An In atom (bonded to 7 O at 2.09 to 2.50 Å) in amorphous indium gallium zinc oxide with an atomic ratio of In:Ga:Zn = 4:1:1 (defect-free, quenched sample 6) was studied in LAK on r2SCAN geometries (remark: such values missed their lab check, which had only other elements; a learned potential made the glass), where its C_Q(¹¹⁵In) equals -234 MHz.
Within LAK on r2SCAN geometries, an In atom (bonded to 5 O; 3.81 Å from the defect) at an O vacancy with one H 3.6 Å away (charge -1; as H on metal; the missing O was bonded to 1 In and 2 Ga; the metals nearest to the vacant site are In at 1.5 Å, Ga at 1.7 Å, In at 2.5 Å, Ga at 3.0 Å and Ga at 3.3 Å) in a-InGaO (In:Ga = 1:2) (remark: such values missed their lab check, which had only other elements; a learned potential made the glass; metals trap two of the electrons, and in HSE06 such forms are almost never as stable as charge +1; the sign means little, as η is near 1) is found to have a C_Q(¹¹⁵In) of -173 MHz.
An In atom (bonded to 5 O; to 6 O without the defect; 2.56 Å from the defect) at an O vacancy holding one H (charge +1; as H on metal; the missing O was bonded to 4 In; nearest metals In at 2.3 Å, In at 2.4 Å, In at 2.5 Å, In at 2.6 Å and In at 3.5 Å) in amorphous In2O3 was studied in r2SCAN (remark: such values missed their lab check, which had only other elements; a learned potential made the glass), where its C_Q(¹¹⁵In) equals -289 MHz and its EFG asymmetry parameter η equals 0.49.
An In atom (bonded to 6 O at 2.12 to 2.27 Å) in a-InZnO (In:Zn = 2:1) (defect-free, quenched sample 5) was studied in LAK on r2SCAN geometries (remark: such values missed their lab check, which had only other elements; a learned potential made the glass), where its C_Q(¹¹⁵In) equals -146 MHz.
Within HSE06 on r2SCAN geometries, an In atom (with a share of the trapped electrons; neighbours O at 2.11, 2.12 and 2.15 Å; nearest metal In at 2.75 Å; 1.8 Å from the defect) at an O vacancy (charge 0; the missing O was bonded to 4 In; nearest metals In at 1.8 Å, In at 2.1 Å, In at 2.3 Å, In at 2.7 Å and Ga at 3.7 Å) in a-InGaO (In:Ga = 2:1) (remark: such values missed their lab check, which had only other elements; a learned potential made the glass) is found to have a C_Q(¹¹⁵In) of 225 MHz and an EFG asymmetry parameter η of 0.39.
Within r2SCAN, an In atom (neighbours O at 2.13, 2.16, 2.17 and 2.28 Å; H at 1.75 Å; nearest metal Ga at 3.16 Å; 1.75 Å from the defect) at two interstitial H from a split H2 (charge 0; as one H on metal and a hydroxyl; the metals nearest to either H are In at 1.7 Å, Zn at 2.5 Å, Ga at 2.6 Å, In at 2.6 Å and Ga at 3.0 Å) in amorphous In-Ga-Zn oxide (In:Ga:Zn = 2:1:1) (remark: such values missed their lab check, which had only other elements; a learned potential made the glass; the structure isn't a minimum in HSE06) is found to have a C_Q(¹¹⁵In) of -322 MHz and an EFG asymmetry parameter η of 0.69.
An In atom (bonded to 6 O; 3.71 Å from the defect) (the lower in coupling of 2 such) at an O vacancy holding one H (charge -1; as H on metal; the missing O was bonded to 2 In, 1 Ga and 1 Zn; nearest metals Zn at 2.0 Å, Ga at 2.1 Å, In at 2.3 Å, In at 2.5 Å and In at 3.2 Å) in amorphous indium gallium zinc oxide with an atomic ratio of In:Ga:Zn = 3:1:1 was studied in r2SCAN (remark: such values missed their lab check, which had only other elements; a learned potential made the glass; it may ionize in a larger cell; metals trap two of the electrons, and in HSE06 such forms are almost never as stable as charge +1), where its C_Q(¹¹⁵In) equals -94 MHz and its EFG asymmetry parameter η equals 0.67.
An In atom (bonded to 5 O; 3.71 Å from the defect) at an O vacancy (charge 0; the missing O was bonded to 3 In and 1 Zn; nearest metals In at 2.0 Å, In at 2.2 Å, In at 2.5 Å, Zn at 3.3 Å and In at 3.5 Å) in a-InZnO (In:Zn = 5:1) was studied in LAK on r2SCAN geometries (remark: such values missed their lab check, which had only other elements; a learned potential made the glass; it may ionize in a larger cell; the sign means little, as η is near 1), where its C_Q(¹¹⁵In) equals 115 MHz.
Within HSE06 on r2SCAN geometries, an In atom (bonded to 6 O; 3.66 Å from the defect) at an O vacancy holding two H (charge +2; as one H on metal and a hydroxyl; the missing O was bonded to 1 In, 2 Ga and 1 Zn; nearest metals Ga at 1.8 Å, Ga at 2.3 Å, In at 2.4 Å, Zn at 2.8 Å and Ga at 3.4 Å) in amorphous In-Ga-Zn oxide (In:Ga:Zn = 2:3:1) (remark: such values missed their lab check, which had only other elements; a learned potential made the glass) is found to have a C_Q(¹¹⁵In) of -306 MHz.
Within HSE06 on r2SCAN geometries, an In atom (bonded to 6 O; 3.82 Å from the defect) at an O vacancy with one H 2.8 Å away (charge -1; as H on metal; the missing O was bonded to 3 Ga; the metals nearest to the vacant site are Ga at 1.5 Å, Ga at 1.7 Å, Ga at 2.2 Å, Ga at 3.2 Å and Ga at 3.3 Å) in a-InGaO (In:Ga = 1:5) (remark: such values missed their lab check, which had only other elements; a learned potential made the glass; metals trap two of the electrons, and in HSE06 such forms are almost never as stable as charge +1) is found to have a C_Q(¹¹⁵In) of 121 MHz.
An In atom (bonded to 5 O; to 6 O without the defect; 2.20 Å from the defect) at an O vacancy (charge 0; the missing O was bonded to 1 In and 3 Zn; nearest metals Zn at 1.8 Å, Zn at 1.9 Å, In at 2.2 Å, Zn at 2.8 Å and Zn at 3.4 Å) in amorphous In-Zn oxide (In:Zn = 1:3) was studied in LAK on r2SCAN geometries (remark: such values missed their lab check, which had only other elements; a learned potential made the glass), where its C_Q(¹¹⁵In) equals -282 MHz.
An In atom (bonded to 6 O; 3.88 Å from the defect) at an O vacancy (charge +2; the missing O was bonded to 1 In and 2 Ga; nearest metals In at 2.3 Å, Ga at 2.3 Å, Ga at 2.4 Å, In at 2.9 Å and In at 3.4 Å) in amorphous indium gallium zinc oxide with an atomic ratio of In:Ga:Zn = 3:2:1 was studied in HSE06 on r2SCAN geometries (remark: such values missed their lab check, which had only other elements; a learned potential made the glass; includes a lasting rearrangement of the glass), where its C_Q(¹¹⁵In) equals 187 MHz.
Within LAK on r2SCAN geometries, an In atom (bonded to 5 O; 3.37 Å from the defect) at interstitial H (charge +1; as a hydroxyl; nearest metals Zn at 2.5 Å, Zn at 2.5 Å, Zn at 2.7 Å, Zn at 2.7 Å and In at 2.8 Å) in a-InZnO (In:Zn = 1:2) (remark: such values missed their lab check, which had only other elements; a learned potential made the glass) is found to have a C_Q(¹¹⁵In) of 238 MHz.
Within HSE06 on r2SCAN geometries, an In atom (bonded to 6 O; 2.65 Å from the defect) at interstitial H (charge +1; as a hydroxyl; nearest metals Ga at 2.5 Å, In at 2.7 Å, In at 2.7 Å, Ga at 2.8 Å and In at 3.1 Å) in a-InGaO (In:Ga = 1:1) (remark: such values missed their lab check, which had only other elements; a learned potential made the glass) is found to have a C_Q(¹¹⁵In) of 210 MHz.
An In atom (bonded to 5 O; to 6 O without the defect; 3.12 Å from the defect) at interstitial H (charge -1; as a hydroxyl; nearest metals In at 2.5 Å, In at 2.6 Å, In at 2.6 Å, Ga at 2.7 Å and Zn at 3.0 Å) in amorphous In-Ga-Zn oxide (In:Ga:Zn = 5:1:3) was studied in r2SCAN (remark: such values missed their lab check, which had only other elements; a learned potential made the glass; it may ionize in a larger cell; metals trap two of the electrons, and in HSE06 such forms are almost never as stable as charge +1; the sign means little, as η is near 1), where its C_Q(¹¹⁵In) equals -196 MHz and its EFG asymmetry parameter η equals 0.91.
Within HSE06 on r2SCAN geometries, an In atom (bonded to 5 O; to 6 O without the defect; 2.48 Å from the defect) at an O vacancy (charge 0; the missing O was bonded to 4 In; nearest metals In at 1.7 Å, In at 2.0 Å, In at 2.5 Å, In at 2.9 Å and Zn at 3.7 Å) in amorphous indium gallium zinc oxide with an atomic ratio of In:Ga:Zn = 10:1:1 (remark: such values missed their lab check, which had only other elements; a learned potential made the glass) is found to have a C_Q(¹¹⁵In) of 334 MHz.
Within HSE06 on r2SCAN geometries, an In atom (bonded to 5 O; to 6 O without the defect; 2.66 Å from the defect) at an O vacancy (charge 0; the missing O was bonded to 3 In and 1 Ga; nearest metals In at 1.7 Å, In at 2.0 Å, Ga at 2.4 Å, In at 2.7 Å and In at 3.6 Å) in a-InGaO (In:Ga = 3:1) (remark: such values missed their lab check, which had only other elements; a learned potential made the glass) is found to have a C_Q(¹¹⁵In) of 230 MHz.
Within LAK on r2SCAN geometries, an In atom (bonded to 6 O; 3.73 Å from the defect) at an O vacancy holding one H (charge -1; as H on metal; the missing O was bonded to 3 In and 1 Ga; nearest metals In at 2.0 Å, Ga at 2.1 Å, In at 2.2 Å, In at 2.2 Å and Zn at 3.3 Å) in amorphous indium gallium zinc oxide with an atomic ratio of In:Ga:Zn = 3:1:2 (remark: such values missed their lab check, which had only other elements; a learned potential made the glass; it may ionize in a larger cell; metals trap two of the electrons, and in HSE06 such forms are almost never as stable as charge +1) is found to have a C_Q(¹¹⁵In) of -406 MHz.
An In atom (bonded to 6 O; 3.06 Å from the defect) at interstitial H (charge -1; as a hydroxyl; nearest metals Zn at 2.5 Å, In at 2.8 Å, In at 3.0 Å, In at 3.1 Å and Zn at 3.2 Å) in amorphous indium gallium zinc oxide with an atomic ratio of In:Ga:Zn = 2:1:2 was studied in r2SCAN (remark: such values missed their lab check, which had only other elements; a learned potential made the glass; metals trap two of the electrons, and in HSE06 such forms are almost never as stable as charge +1), where its C_Q(¹¹⁵In) equals 194 MHz and its EFG asymmetry parameter η equals 0.70.